Calculated properties

Calculations on the reaction PH2C(CH3)3(g) → PHC(CH3)3* + H* (dissociative adsorption; PHC(CH3)3 goes to the Al atom and H to the As atom) at two bonded surface atoms (bare Al and bare As) on bare AlAs(110) (computational cell spanning 1.36 nm^2) with HSE06-D3(BJ)//r2SCAN+rVV10 (remark: its k-points omit Γ, so the gap may be too wide) yield a calculated pre-reaction bandgap of the thin slab with surface states included of 2.20 eV, an E$_{HOMO}$ (slab, vs. vacuum, before reaction) of -6.00 eV, a lowest unoccupied energy level of the starting slab with respect to vacuum of -3.81 eV, a calculated band gap E$_{g}$ of the thin slab with surface states at the transition-state geometry of 2.16 eV and a calculated thin-slab band gap including surface states with the products adsorbed of 2.11 eV.
Calculations on a pair made of a native N interstitial and a Si dopant on a Ga site ($\mathrm{N_{i}}$–$\mathrm{Si_{Ga}}$) in gallium nitride (minimum-energy configuration at every charge state) with r2SCAN (remark: not checked against measurements) yield an Ω$_{rel}$ at q = 0 of 6.9 Å^3, a slope of the defect formation energy versus biaxial strain in the (001) plane (tensile positive) for charge state 0 of -110 meV/%, a minimum ∂E$_{form}$/∂ε over orientations, uniaxial tension along [100] with lateral relaxation, charge state 0 of -69 meV/% and a strain sensitivity of the defect formation energy under [100] uniaxial tensile stress, signed maximum over orientations (q = 0) of 26 meV/%.